Calculated properties

| crystal | theory | remark | result |
|---|---|---|---|
| Fm-3m BaS (100)/P6_3/mmc GaS (0001) | r2SCAN+rVV10 | - | separation work 0.299 J/m²; shortest interfacial contact distance 3.59 Å; dipole-induced potential shift at the interface -0.164 eV |
| Os(0001) on Y2SiO5(−111) (X2 oxyorthosilicate structure) | r2SCAN+rVV10 | this method failed a lab check: a work of adhesion's change between two substrates | ideal work of separation (W_sep) 1.29 J/m²; interfacial work of adhesion (bounded above by 2γ of the metal) 1.29 J/m²; θc 130 deg |
| Fm-3m NaCl(100) on Pm-3m SrTiO3(100), fit 2 | r2SCAN+rVV10 | - | separation work 0.384 J/m²; shortest interfacial contact distance 2.57 Å; dipole-induced potential shift at the interface -0.257 eV |
| I4/mcm SrS2(112) on Fd-3m ZnCr2O4(110) | r2SCAN+rVV10 | - | separation work 1.97 J/m²; shortest interfacial contact distance 2.39 Å; dipole-induced potential shift at the interface -1.02 eV |
| Fd-3m Ca2Ta2O7 (100)/P4/mmm TlAlF4 (001) | r2SCAN+rVV10 | - | separation work 1.16 J/m²; shortest interfacial contact distance 2.19 Å; dipole-induced potential shift at the interface 1.33 eV |
| P6_3/mmc NiSb (10-10)/Fm-3m ZrN (100) | r2SCAN+rVV10 | - | separation work 1.41 J/m²; shortest interfacial contact distance 2.90 Å; interfacial contact potential 2.57 eV |
| Fm-3m Pt(111) on Pm-3m TiRu(111) | r2SCAN+rVV10 | - | separation work 5.51 J/m²; shortest interfacial contact distance 2.47 Å; interfacial contact potential 2.29 eV |
| P2_12_12_1 KAs (001)/Fd-3m Ge (100) | r2SCAN+rVV10 | - | separation work 0.773 J/m²; shortest interfacial contact distance 2.57 Å; dipole-induced potential shift at the interface -2.97 eV |
| P3_121 AlPO4 (0001)/P6_3/m AcBr3 (10-10) | r2SCAN+rVV10 | - | separation work 0.952 J/m²; shortest interfacial contact distance 2.30 Å; dipole-induced potential shift at the interface 0.787 eV |
| Fm-3m RbF (100)/C222_1 BaNb2O6 (021) | r2SCAN+rVV10 | - | separation work 0.643 J/m²; shortest interfacial contact distance 2.10 Å; dipole-induced potential shift at the interface -0.893 eV |
| Fm-3m ScSb(100) on P63/mmc Ti2AlN(0001) | r2SCAN+rVV10 | - | separation work 2.85 J/m²; shortest interfacial contact distance 2.71 Å; interfacial contact potential -0.598 eV |
| V (110) bonded to wurtzite-type BeO (10−10) | r2SCAN+rVV10 | this method failed a lab check: a work of adhesion's change between two substrates | ideal work of separation (W_sep) 1.19 J/m²; interfacial work of adhesion (bounded above by 2γ of the metal) 1.19 J/m²; θc 126 deg |
| Os (0001) bonded to C-terminated tungsten carbide-type WC (0001) | r2SCAN+rVV10 | - | ideal work of separation (W_sep) 6.42 J/m²; interfacial work of adhesion (bounded above by 2γ of the metal) 6.42 J/m²; θc 40.3 deg; interface distance d_int 1.46 Å |
| Fm-3m NaCl(100) on P21/c NdS2(100), fit 3 | r2SCAN+rVV10 | - | separation work 0.241 J/m²; shortest interfacial contact distance 3.14 Å; dipole-induced potential shift at the interface -0.706 eV |
| P2_12_12 Pd7Se4 (100)/Fm-3m ZrN (100) | r2SCAN+rVV10 | - | separation work 2.34 J/m²; shortest interfacial contact distance 2.03 Å; interfacial contact potential 2.87 eV |
| Cmcm InVO4 (010)/P-3m1 AgScSe2 (10-10) | r2SCAN+rVV10 | - | separation work 1.16 J/m²; shortest interfacial contact distance 2.02 Å; dipole-induced potential shift at the interface 1.54 eV |
| F-43m CdS (110)/P-4m2 InGaAs2 (100) [zincblende (110)] | r2SCAN+rVV10 | - | separation work 1.30 J/m²; shortest interfacial contact distance 2.54 Å; dipole-induced potential shift at the interface 0.312 eV |
| P63/mmc Ru(10-10) on Fm-3m Cu(111) | r2SCAN+rVV10 | - | separation work 3.90 J/m²; shortest interfacial contact distance 2.39 Å; interfacial contact potential -0.0969 eV |
| R-3m CdCl2 (0001)/F-43m GaN (110), lattice match 4 | r2SCAN+rVV10 | - | separation work 0.297 J/m²; shortest interfacial contact distance 2.98 Å; dipole-induced potential shift at the interface -0.481 eV |
| Fm-3m PbF2 (111)/F-43m GaAs (111)B, lattice match 2 | r2SCAN+rVV10 | - | separation work 0.463 J/m²; shortest interfacial contact distance 1.91 Å; dipole-induced potential shift at the interface -0.658 eV |
| P4/nmm PbBrF (001)/Fm-3m PbTe (100) | r2SCAN+rVV10 | - | separation work 0.239 J/m²; shortest interfacial contact distance 3.48 Å; dipole-induced potential shift at the interface -0.255 eV |
| P4_2/nmc ZrO2 (001)/Fm-3m GeTe (110), lattice match 3 | r2SCAN+rVV10 | - | separation work 0.428 J/m²; shortest interfacial contact distance 2.04 Å; dipole-induced potential shift at the interface -0.273 eV |
| Fm-3m TiN (100)/C2/m Ni3Sn4 (001), lattice match 2 | r2SCAN+rVV10 | - | separation work 1.56 J/m²; shortest interfacial contact distance 1.99 Å; interfacial contact potential -1.69 eV |
| P63/mmc Co(0001) on P-3m1 Ta2C(0001) | r2SCAN+rVV10 | - | separation work 5.45 J/m²; shortest interfacial contact distance 2.51 Å; interfacial contact potential 0.264 eV |